DFT results

Suzuki phase Na6CdCl8; r²SCAN; volume per atom 23.5 Å^3/atom
ThRh2B2C (I4/mmm, no. 139); r²SCAN; volume per atom 12.7 Å^3/atom
LiGeBr3 (R3c); r²SCAN+rVV10; mean effective mass m* of the heavier charge carrier 0.98 mₑ; heavier-to-lighter carrier mean effective mass ratio 1.28
ScNbS4 (scandium niobium sulfide) (P2, no. 3); r²SCAN; D_calc 3.29 g/cm³; energy above the convex hull of competing phases 53 meV atom⁻¹; atomisation energy per atom 5.19 eV atom⁻¹
TaI2Cl2 (Immm, no. 71); r²SCAN+rVV10 with independent particles and HSE06's gap, where absorption reaches 1 per μm (remark: 0.61 eV above the gap); E(α = 1 μm⁻¹) 2.61 eV
Ca2WO2N2 (Imma, no. 74); r²SCAN; net magnetization 0.00 μB/atom
GaRhO3 (gallium rhodium oxide) (R3c, no. 161), temperature: 300; Boltzmann equation in r²SCAN; r2SCAN direction-averaged lattice thermal conductivity κ_L at 300 K 23.9 W/m-K; lattice contribution to the thermal conductivity along the least conducting axis at 300 K, calculated by solving the BTE with the r²SCAN functional 23.29 W/m-K; lattice thermal conductivity anisotropy ratio κ_max/κ_min at 300 K (BTE, r2SCAN) 1.08; mean ratio of phonon line width to phonon frequency at 300 K (DFT-BTE, r2SCAN) 1.1 %; coherence fraction κ_C/(κ_P + κ_C) at 300 K from r2SCAN BTE calculations 1 %
AgZn2GaTe4 (P-42m); r²SCAN+rVV10; formation energy -0.39 eV atom⁻¹